| crystal | space group | functional | result |
|---|---|---|---|
| tetragonal TiNbMnRu | P4mm | PET-OMat-S (machine-learned potential) | lowest optical phonon at the zone centre (negative if imaginary) 135.9 cm⁻¹ |
| trigonal SrAg₂S₂ | P3̄m1 | DFT-PBEsol | lowest optical phonon at the zone centre (negative if imaginary) 63.88 cm⁻¹ |
| La3Fe2B2N3 | I4/mmm | DFT-PBEsol | lowest optical phonon at the zone centre (negative if imaginary) 88.64 cm⁻¹ |
| Ta3WMn2 | P4/mmm | DFT-PBEsol | lowest optical phonon at the zone centre (negative if imaginary) 76.81 cm⁻¹ |
| rhombohedral Cr₈Ru₅ | R3̄m | SevenNet-l3i5 (machine-learned potential) | lowest optical phonon at the zone centre (negative if imaginary) 73.16 cm⁻¹ |
| monoclinic TaSnS₄ | P2₁/m | rVV10 | lowest optical phonon at the zone centre (negative if imaginary) 42.82 cm⁻¹ |
| orthorhombic Ta₃NbP₄ | Imm2 | DFT-PBEsol | lowest optical phonon at the zone centre (negative if imaginary) 141.3 cm⁻¹ |
| trigonal TeP₂O₆F₂ | P3̄ | SevenNet-l3i5+D3(BJ) (machine-learned potential) | lowest optical phonon at the zone centre (negative if imaginary) -43.05 cm⁻¹ |
| TiHf2NbO8 | Cmmm | DFT-PBEsol | lowest optical phonon at the zone centre (negative if imaginary) 69.02 cm⁻¹ |
| Y2SSe2 | Immm | DFT-PBEsol | lowest optical phonon at the zone centre (negative if imaginary) 92.11 cm⁻¹; mean electronic relative permittivity 7.422; long-wavelength refractive index (mean over directions) 2.724 |
| rhombohedral TaNb₂Co₉ | R3̄m | DFT-PBEsol | lowest optical phonon at the zone centre (negative if imaginary) 113.8 cm⁻¹ |
| tetragonal Au₅CuBi₄ | I4 | MACE-MPA-0 (machine-learned potential) | lowest optical phonon at the zone centre (negative if imaginary) 32.30 cm⁻¹ |
| monoclinic MgHgS₂ | Cm | MACE-MPA-0 (machine-learned potential) | lowest optical phonon at the zone centre (negative if imaginary) 27.70 cm⁻¹ |
| monoclinic YInSe₃ | P2₁/m | DFT-PBEsol | lowest optical phonon at the zone centre (negative if imaginary) 20.43 cm⁻¹ |
| SrPd2In | R-3m | SevenNet-0 (machine-learned potential) | lowest optical phonon at the zone centre (negative if imaginary) 64.98 cm⁻¹ |
| BiAsTe3 | P21/m | SevenNet-l3i5 (machine-learned potential) | lowest optical phonon at the zone centre (negative if imaginary) 26.16 cm⁻¹ |